According to HSEsol, the (1 0 0) Ga2Al3N5 surface [#12] (9.8 Å film) has an electron affinity of 2.36 eV.

At the r2SCAN level, a Ru_Fe center in MgFe2O4 [#10] (1 in 8) (remark: doubtful: it includes the strain energy of another functional's geometry) shows an energy of substitution of 3.41 eV.

At the PET-OMat-S (machine-learned potential) level, a neutral Cu_Sn center (site 1 of 2) in Au4CuSn3 [#187] (32-atom cell, from the pure elements) shows an energy of formation of 0.88 eV.

At the TM level, a neutral V_Ag center (site 3 of 5) in Ag12InSn3 [#123] (32-atom cell, from the pure elements) (remark: doubtful: it includes the strain energy of another functional's geometry) shows an energy of formation of 1.05 eV.

At the HSE06 level, TiCoCu2 [#123] shows a computed electronic band gap of 0.00 eV.

At the r2SCAN level, a neutral Ca_In center in Ca2InBiN [#123] (30-atom cell, from the pure elements) shows an energy of formation of -2.22 eV.

Experiment gives UCu2Ge2 (I4/mmm) an ordered moment of 1.6 μB (ThCr2Si2 type, for U). At the LDA level, UCu2Ge2 [#139] shows a DOS near E_F (about ±0.4 eV) of 1.482 states/eV per atom, a spin polarisation near the Fermi level of 70.82 % and a largest local spin magnetic moment μ_spin of 2.091 Bohr magnetons.

According to r2SCAN, the (1 1 0) Co4Zn surface [#87] (11.8 Å film) has an E_surf of 2.65 J/m².